DFT results

Cu<sub>2</sub>O(100) at a bridging OH coverage of 5.6 nm⁻² (a proxy for the native oxide on Cu) versus methyl-modified amorphous SiO<sub>2</sub> at Si-CH<sub>3</sub> and OH coverages of 2.8 and 1.4 nm⁻², respectively (a proxy for SiOCH), initial uptake of bis(ethylcyclopentadienyl)ruthenium after the inhibitor aniline (100 Pa; a layer with a one-molecule gap in each cell wherever it stays), partial pressure of the precursor: 10 Pa by transition-state theory on HSE06-D3(BJ)//r2SCAN+rVV10 (no better than guessing on published processes) (remark: r2SCAN+rVV10 missed its lab check on sticking probabilities; first steps on ideal surfaces, not a film's selectivity; one patch of a glass that a learned potential made; the limits are for a further step that takes 1 s or no time; the slab may have a lower form; this approach missed its lab check on selectivity; uptake on SiOCH is rough; uptake on oxidised Cu is rough) => lower limit of log10 of the uptake rate on oxidised Cu over that on SiOCH (150 °C) 0.9, upper limit of log10 of the uptake rate on oxidised Cu over that on SiOCH (150 °C) 4.2